In2GaN3 (P-3m1), uniaxial [0001] strain of -1.5%; PBEsol; frequency of the lowest Γ-point optical mode (negative values denote imaginary frequencies): 109.0 1/cm; lattice thermal conductivity (κ_xx + κ_yy + κ_zz)/3 at 300 K: 4.113 W/mK; lattice thermal conductivity perpendicular to the c axis at 300 K: 3.938 W/mK; c-axis lattice thermal conductivity at 300 K: 4.461 W/mK; average lattice thermal conductivity of the isotopically pure crystal at 300 K: 4.117 W/mK
TlRbHgTe (F-43m); WC; frequency of the lowest Γ-point optical mode (negative values denote imaginary frequencies): 36.08 1/cm; strong optical absorption onset E_onset at 10 μm⁻¹: 1.457 eV; reflectance R at λ = 589 nm: 46.37 %; optical constant n at 589 nm: 4.047; 589 nm extinction coefficient: 2.171; optical constant n at 193 nm: 0.881
Ga2AlP2As (P-3m1), external pressure of 4.5 GPa; HSE06; frequency of the lowest Γ-point optical mode (negative values denote imaginary frequencies): 83.50 1/cm
BiNO2F6 (Cmmm), external pressure of 3 GPa; r²SCAN+D3(BJ); frequency of the lowest Γ-point optical mode (negative values denote imaginary frequencies): -53.63 1/cm
TaIrNi (Imm2); PBEsol; frequency of the lowest Γ-point optical mode (negative values denote imaginary frequencies): 117.4 1/cm
ScGa2AlN4 (Cmmm), +3% biaxial strain in (010), no Poisson relaxation; PET-MAD-S 1.6 (machine-learned potential); frequency of the lowest Γ-point optical mode (negative values denote imaginary frequencies): 107.0 1/cm
In3PS3 (Cm), lattice parameters set to In3AsS3 values; r2SCAN; frequency of the lowest Γ-point optical mode (negative values denote imaginary frequencies): 44.26 1/cm
NaCaAsO4 (I-4); PBEsol; frequency of the lowest Γ-point optical mode (negative values denote imaginary frequencies): 108.1 1/cm; ⟨ε_∞⟩: 2.533; directionally averaged long-wavelength refractive index: 1.592; birefringence (n_e − n_o): 0.066